Computed values

With rVV10+SOC, we obtain for rhombohedral Al1 Ca2 Ga1 (R3m, no. 160) (at the lattice parameters of Ba2GaAl) a calculated band gap of 0.00 eV. Calculations on tetragonal O8 Rb3 Ta1 (I-42m, no. 121) with PBE0@PBE yield a calculated band gap of 6.36 eV. Calculations on tetragonal Bi1 V1 Zr1 (I4/mmm, no. 139) with HSE12s yield a calculated band gap of 0.00 eV. Calculations on cubic Cr7 Ge1 (Pm-3, no. 200) (+1% isotropic strain within the (001) plane) with HSE yield a calculated band gap of 0.00 eV. Calculations on orthorhombic Ba1 F6 Pb2 (Immm, no. 71) with HSE yield a calculated band gap of 5.82 eV. Calculations on orthorhombic Ga2 La1 Sc1 (Cmmm, no. 65) with HSE yield a calculated band gap of 0.00 eV. With HSEsol, we obtain for rhombohedral C1 Sc2 (R-3m, no. 166) (at the lattice parameters of Y2C) a calculated band gap of 0.00 eV. With HSE, we obtain for orthorhombic Ag4 Al3 Ga1 Zr4 (Imm2, no. 44) a calculated band gap of 0.00 eV. Calculations on rhombohedral NaH3N3C3O3Cl (R3m, no. 160) (-2.25% isotropic strain within the (0001) plane) with evGW@r²SCAN (remark: doubtful: the step to a band edge, which was taken from another method's bands, may not hold here) yield a calculated band gap of 9.42 eV. Calculations on monoclinic Co3 Ir1 Pt8 (C2/m, no. 12) with HISS yield a calculated band gap of 0.00 eV. With HSE, we obtain for tetragonal Ge1 O4 V1 (I-4, no. 82) (-3% uniaxial deformation along [001], cell otherwise fixed) a calculated band gap of 2.71 eV. Calculations on monoclinic Na1 O1 (C2/m, no. 12) with QSGW yield a calculated band gap of 7.31 eV. Calculations on hexagonal Pd2Ge (P-62m) with r²SCAN+rVV10 yield a calculated band gap of 0.00 eV. With GGA-PBEsol, we obtain for rhombohedral Al4 As4 In1 P1 (R3m, no. 160) (+3% (0001) biaxial strain, out-of-plane dimension fixed) a calculated band gap of 0.80 eV. Calculations on ZrTiV4 (F-43m) with HSE yield a calculated band gap of 0.00 eV. Calculations on Zr3S2Se4 (P3m1) with LDA yield a calculated band gap of 0.00 eV. With HSE06+D3(BJ), we obtain for monoclinic F1 N3 O2 S1 (Cc, no. 9) (at 1 gigapascals) a calculated band gap of 6.26 eV. With HISS+SOC, we obtain for trigonal Hf1 Mo1 S2 Te2 (P3m1, no. 156) a calculated band gap of 0.00 eV. Calculations on rhombohedral Mg2 S3 Se2 Sn3 (R-3m, no. 166) (at the lattice parameters of Mg2Pb3S3Se2) with SOGGA yield a calculated band gap of 0.00 eV. Calculations on cubic Cu4 In1 Sc1 (F-43m, no. 216) (under uniaxial strain of +2.4% in the [001] direction) with HSE03 yield a calculated band gap of 0.00 eV. With r²SCAN-L, we obtain for orthorhombic Al2 Ir1 (Pmmm, no. 47) a calculated band gap of 0.00 eV. With LAK, we obtain for orthorhombic N2 Nb1 Ti1 Zr2 (Amm2, no. 38) (at the lattice parameters of HfZr2TiN2) a calculated band gap of 0.00 eV. Calculations on tetragonal Ca4 Cs2 K1 Rb1 Sb4 (I4mm, no. 107) (under uniaxial strain of -1% in the [100] direction) with HSE yield a calculated band gap of 2.13 eV. With GGA-PBEsol, we obtain for tetragonal Cl5 In2 K3 (I4/mmm, no. 139) (at the lattice parameters of K3In2Br5) a calculated band gap of 2.18 eV.